With HSE06, we obtain for Ga on Bi's site in Ca2BiGaO6 [P21/c] a transition level above valence band (+2/+1) of 1.22 eV, a transition level below conduction band (+2/+1) of 1.52 eV, a transition level above valence band (+1/0) of 1.39 eV, a transition level below conduction band (+1/0) of 1.35 eV, a transition level above valence band (0/-2) of 1.76 eV and a transition level below conduction band (0/-2) of 0.99 eV.
With r2SCAN+U, we obtain for the (11-20) surface of La2CoMnO6 [R-3] (ending in O over O and O, from the bulk band edges) an electron affinity of 4.11 eV.